Simulation summary

rutile SnO2 (space group P42/mnm), Zr on Sn's site, neutral by HSE06 hybrid DFT -> nearest-neighbor Zr–O distance (2 O atoms) 2.09 Å, Zr–O stretching force constant for the 2 nearest O neighbors 5.4 eV/Å², Zr–O distance (3rd to 6th nearest O atoms) 2.09 Å, Zr–O bond-stretching force constant k (3rd–6th closest O atoms) 6.0 eV/Å²
ZrO2 (amorphous), across 5 models of 108 atoms each by PBE0-D3(BJ) on r2SCAN+rVV10 geometries (remark: a learned potential made the glass) -> computed median zone-center bandgap with tail states included 5.90 eV
CdGeLi2 (space group Fm-3m), geometry optimized at the r²SCAN level by LAK + Boltzmann transport with a constant mean free path (remark: the same calculation in r2SCAN missed its lab check; the lattice has imaginary phonons at 295 K in one or more functionals; the mean Hall coefficient's sign depends on the scattering that is assumed) -> ordinary Hall coefficient R_0 in the weak-field limit at 295 K (negative for electron-like carriers) 0.721 ×10⁻¹⁰ m³/C
perovskite CaTiO3 with 3 Zr for Ti in 8 formula units, one quasi-random cell, stress-free, space group P1 by r2SCAN+rVV10 (remark: not checked against measurements) -> maximum displacement of oxygen atoms from their ideal sites 0.70 Å
gallium nitride (space group P6_3mc), N-site S at an a-type TED, Burgers vector 1/3⟨11-20⟩, line along [0001], glide plane (1-100), core structure: 5/7 ring, one defect per 10.4 Å of line by HSE06 on r2SCAN geometries (remark: the same calculation in r2SCAN missed its lab check in Si) -> dislocation binding energy for a Fermi level 1.6 eV above the valence band maximum, positive if attractive 1.70 eV, dislocation binding energy for a Fermi level 2.8 eV above the valence band maximum, positive if attractive 1.98 eV
non-crystalline InGaZnO4 formed by cooling at 3 kelvin per picosecond, O atom (bonded to 2 In and 1 Ga at 1.85 to 2.11 Å), melt-quench model no. 4, without defects by HSE06 on r2SCAN geometries (remark: such values missed their lab check; a learned potential made the glass) -> C_Q(¹⁷O) 5.29 MHz
a-Ga2O3, O atom (neighbours Ga at 1.82 Å (which has 4 O), Ga at 1.88 Å (5 O), Ga at 1.97 Å (6 O)), melt-quench model no. 2, without defects by HSE06 ΔSCF on r2SCAN geometries (remark: not checked against measurements; a learned potential made the glass) -> O 1s BE shift vs. mean O BE of the defect-free film 0.16 eV
MoSi2, step along [1-11] on the (110) surface, C11b structure, unreconstructed, one layer high, from the vicinal (3 2 -1) surface with terraces 9.8 Å wide, lowest-energy edge termination in PBEsol at midway chemical potentials, whose least coordinated atom is Si with 5 neighbours, stoichiometric by GGA-PBEsol -> drop in ledge energy per repeat length on geometry optimization 104 meV, number of extra broken bonds per step period relative to the terraces (3.13 Å cutoff) 4, translational period parallel to the ledge 4.52 Å, step height h 2.26 Å
fcc Cu Σ5(001) twist GB with H solute, interstitial solute, N/A = 3.13 nm⁻² by r2SCAN + Landauer transport (remark: this method missed its lab check on pure metals' clean boundaries; may not be converged) -> change in specific resistance relative to the clean grain boundary 0.069 fΩ m², specific resistance 0.227 fΩ m², mean electron reflectance 20.1 %, Landauer conductance divided by cross-sectional area 0.8842 ×10¹⁵ S/m²
reaction GaCl2(OH)(g) + e⁻ → GaCl(OH)⁺(g) + Cl⁻(g) + e⁻ by r2SCAN-D4//ωB97X-D3(BJ) (remark: not checked against measurements) -> thermochemical threshold at 0 K 8.67 eV
an isolated pair of neutral Be and Hg atoms, lowest electronic state found, relative to the separate atoms by scalar-relativistic ωB97M-V (remark: not checked against measurements) -> interatomic potential at 1.6 Å 4.757 eV, interatomic potential at 1.8 Å 2.239 eV, interatomic potential at 2 Å 1.022 eV, interatomic potential at 2.2 Å 0.443 eV, interatomic potential at 2.4 Å 0.172 eV, interatomic potential at 2.6 Å 0.048 eV
alpha-quartz silica, As-O pair (As_Si–O_i), lowest-energy configuration for each charge state by r2SCAN meta-GGA (remark: the supercell may bias an open shell's anisotropy; not checked against measurements) -> P_min (q = 0), lowest principal value of the elastic dipole tensor P_ij (P > 0 for expansion) 2.5 eV, intermediate eigenvalue of the elastic dipole tensor in charge state 0 (positive for lattice expansion) 3.1 eV, largest principal value of the elastic dipole tensor in charge state 0 (positive for lattice expansion) 4.9 eV
gallium arsenide, Ca atom occupying a Ga lattice site (CaGa), net charge -1 e by r2SCAN meta-GGA -> nearest-neighbor Ca–As distance (4 As atoms) 2.73 Å, Ca–As stretching force constant for the 4 nearest As neighbors 6.0 eV/Å²
oxidative addition reaction W(CO)5 + N2H4 → W(NH2)2(CO)5 in the gas phase by ωB97X-D3(BJ) (remark: a species has a lower, rearranged form) -> change in entropy from reactants to products at 298 K and 1 bar -158.1 J/(mol K), zero-point energy difference (products minus reactants) -6.1 kJ mol⁻¹
gas-phase ion-pair formation e⁻ + AlF3(NCMe) → AlF3⁻ + MeCN⁺ + e⁻, NCMe: acetonitrile by r2SCAN-D4//ωB97X-D3(BJ) (remark: not checked against measurements) -> thermochemical threshold at 0 K 12.01 eV
gaseous PtBr2(CO)2⁻, doublet, anion of: dibromodicarbonylplatinum by ωB97X-D3(BJ) -> q_Hirshfeld(Pt) 0.13 e, Hirshfeld charge per Br atom -0.46 e, stockholder (Hirshfeld) charge on each carbon monoxide ligand -0.10 e, Hirshfeld ρ_s(Pt) 0.47, Hirshfeld spin on each Br 0.15, Hirshfeld spin population per carbonyl ligand 0.12
the aqueous half-reaction [Fe(C2H5NO2)(OH)(H2O)4]²⁺ + e⁻ ⇌ [Fe(C2H4NO2)(H2O)4]⁺ + H2O, ligand, in any protonation state: glycinate by PBE0-D3(BJ)/SMD//B3LYP-D4 with 12 explicit outer waters (remark: the method's mean absolute error on like measurements is 0.19 V) -> standard reduction potential vs. SHE 0.66 V
NH2 adsorbed on Ru(0001) precovered with 1.3 dmbd per nm², 1.59 nm² cell, dmbd: 2,3-dimethylbutadiene by r2SCAN+rVV10//rev-vdW-DF2 (remark: the same calculation in rev-vdW-DF2 missed its lab check on clean surfaces; the clean surface's cell may differ in width) -> E_ads − E_ads(clean surface), positive if weaker 0.14 eV
tetragonal lead titanate, Co atom occupying a Pb lattice site (CoPb) by r2SCAN meta-GGA (remark: this charge state isn't settled) -> Bader charge of the Co atom in charge state 0 1.31 e, Bader charge of the Co atom in charge state -1 0.92 e
gas-phase dissociation MoCl2(NMe2) → MoCl2 + NMe2 by CCSD(T)//ωB97X-D3(BJ) (remark: not checked against measurements) -> bond strength (BDE, 0 K) 3.52 eV
amorphous In-Ga oxide (In:Ga = 1:1), O atom (neighbours In at 2.00 Å (which has 4 O), In at 2.04 Å (5 O)), defect-free, quenched sample 4, 1 eV broadening, energy scale calibrated to ZnO's measured peak by r2SCAN with a full core hole (remark: not checked against measurements; a learned potential made the glass) -> σ_peak (O K-edge absorption, 1st of 5 peaks) 0.76 Mb, oxygen K-edge photoabsorption cross section at peak 2 of 5 0.65 Mb, oxygen K-edge X-ray absorption cross section at peak 3 of 5 0.64 Mb, O K-edge absorption cross section at the 4th of 5 peaks 0.47 Mb, O K-edge absorption cross section at the 5th of 5 peaks 0.52 Mb
normal Si-Si bond close to the Si(001)/SiO2 interface in model 3, 1.6 Å into the Si from interface 1, total charge 0, reaction: Si-Si + H2 → Si-H + H-Si by r2SCAN + harmonic transition-state theory (remark: one path at one site in one model; the reactants have a lower arrangement; only H's modes are counted; no tunnelling; not checked against measurements) -> forward H/D kinetic isotope effect at 125 °C 2.9, forward H/D kinetic isotope effect at 400 °C 2.3
the reaction SiH2Cl2* → SiH2Cl* + Cl* on Si-terminated CoSi2(111) by rev-vdW-DF2 (remark: not checked against measurements) -> surface reaction energy ΔE, each adsorbate in its own cell -0.74 eV
bond-breaking step HCOOH* → HCOO* + hydrogen adatom on molybdenum (110) with a preadsorbed CH2CHCH2 density of 2.7 nm⁻², 1.12 nm² surface supercell by harmonic transition-state theory on RPBE//rev-vdW-DF2 (remark: the barrier may be too high, as the path starts above the reactants' lowest state) -> log10 of the forward rate coefficient in s⁻¹ at 200 °C 12.5, log10 of the forward rate coefficient in s⁻¹ at 300 °C 12.8, log10 of the forward rate coefficient in s⁻¹ at 400 °C 13.0, common logarithm of the rate constant of the back reaction in s⁻¹ per site, at 300 °C and unit coverages 0.1